monoclinic CrF5Mn (C2/c, No. 15) by r2SCAN+U => field gradient Vzz (Mn) -5.32 ×10²¹ V/m², field gradient's asymmetry (Mn) 0.08, quadrupole coupling size (Mn) 42.4 MHz, highest NQR line (Mn) 12.7 MHz, field gradient Vzz (Cr) 4.14 ×10²¹ V/m², field gradient's asymmetry (Cr) 0.70
orthorhombic LiPtZr (Cmcm, No. 63) by r²SCAN => resistivity times mean free path along worst axis 23.7 ×10⁻¹⁶ Ω m²
orthorhombic Cl4NaNp (Imma, No. 74) by HSE06 => calculated least direct gap 3.74 eV
CrMo2Te6 (C2/m) by r2SCAN+rVV10 => mean Bader basin volume (Cr) 12.0 Å³, mean Bader basin volume (Mo) 15.6 Å³, mean Bader basin volume (Te) 31.2 Å³